Calculated properties

Calculations on an intermediate in the gas-phase ligand-exchange reaction In(C2H5)2F + Zn(C2H5)2 → In(C2H5)3 + Zn(C2H5)F (spin singlet, original and newly formed bonds coexisting) with ωB97X-D3(BJ) yield a In-F distance (bond that the reaction breaks) of 2.13 Å, a In-F Mayer bond order (bond that the reaction breaks) of 0.30, a Zn-C distance (bond that the reaction breaks) of 2.11 Å, a Zn-C Mayer bond order (bond that the reaction breaks) of 0.75, a In-C distance (bond that the reaction forms) of 2.48 Å and a In-C Mayer bond order (bond that the reaction forms) of 0.24.
Calculations on the reactant complex of the gas-phase ligand exchange InH2F + AlH3 → InH3 + AlH2F (singlet) with ωB97X-D3(BJ) yield a In-F distance (bond that the reaction breaks) of 1.95 Å, a In-F Mayer bond order (bond that the reaction breaks) of 0.81, a Al-H distance (bond that the reaction breaks) of 1.75 Å, a Al-H Mayer bond order (bond that the reaction breaks) of 0.54, a In-H distance (bond that the reaction forms) of 1.91 Å and a In-H Mayer bond order (bond that the reaction forms) of 0.40.